formula, space group, functional, permittivity at 633 nm (ε1), permittivity at 633 nm (ε2)
Zr3RhIrAuZn3, "P-6, No. 174", r²SCAN, 5.6, 25
Nb3P2, Pnma, r²SCAN, 2.7, 23
Ba2RhIr, "Amm2, No. 38", r²SCAN, 9.3, 17
Zr3TiN4, "Pm-3m, No. 221", r²SCAN, -12, 2.0
Sr2AgZn3Si4, P-4m2, r²SCAN, 6.2, 15
La2Ag2GeSi, P3m1, r²SCAN, -0.82, 18
Zn4GaSn, "F-43m, No. 216", r²SCAN, -49, 18
GaHfS, P4/nmm, r²SCAN, 5.8, 10
ScMg2ZrCu2Au2, "P-4m2, No. 115", r²SCAN, -2.1, 11
Ca2Cu3GaAl4, "P-4m2, No. 115", r²SCAN, -7.3, 14
Zr2IrGe, "P2_1/m, No. 11", r²SCAN, 1.8, 19
La6Mg5Al, "Cmmm, No. 65", r²SCAN, -8.2, 21
YNiCu2, "Cmcm, No. 63", r²SCAN, -2.6, 20
La3Mg3Zn8, "Immm, No. 71", r²SCAN, -8.8, 20
L21 Fe2TiGa, -, r²SCAN, 0.78, 25
Ru2Ir, "C2/m, No. 12", r²SCAN, 7.0, 43